r2SCANh gives Rb2CoTe3O12 [R-3m] a max. atomic moment of 0.89 μB and a volume magnetization μ0M of 0.05 T.